Al2CO in P6_3mc, #186, (11-20) slab / r²SCAN+rVV10 / ionization potential (semilocal DFT) 4.70 eV / depth of the conduction band minimum below the vacuum level in semilocal DFT 2.80 eV
AlZn2O2N in Cmc2_1, #36, (010) slab / r²SCAN+rVV10 / ionization potential (semilocal DFT) 6.33 eV / depth of the conduction band minimum below the vacuum level in semilocal DFT 4.24 eV
SbSe2 in C2/m, #12, (010) slab, atoms: as cut / r²SCAN+rVV10 / ionization potential (semilocal DFT) 5.19 eV / depth of the conduction band minimum below the vacuum level in semilocal DFT 4.43 eV
TaKOCl4 in C2, #5, (001) slab / r²SCAN+rVV10 / ionization potential (semilocal DFT) 5.79 eV / depth of the conduction band minimum below the vacuum level in semilocal DFT 2.42 eV